{"compound": "Al3 Ga2 P3 Se3", "space_group": "Pmm2, No. 25", "method": "HSEsol", "longitudinal sound velocity vl (polycrystalline) [km/s]": 5.333, "aggregate shear-wave velocity VS [km/s]": 3.030, "Debye temperature (elastic) [K]": 358.1}
{"compound": "Hf1 Pt1 Si1", "space_group": "P6_3mc, No. 186", "method": "PBEsol", "longitudinal sound velocity vl (polycrystalline) [km/s]": 4.579, "aggregate shear-wave velocity VS [km/s]": 2.419, "Debye temperature (elastic) [K]": 315.9}